First-principles data

Formula & Space group & Method & Volume [Å³/atom] \\
\hline
InAlAsSb & P2221 & PET-MAD-S 1.6 (machine-learned potential) & 28.7 \\
CdNi2AuN & P4/mmm & PBEsol & 12.9 \\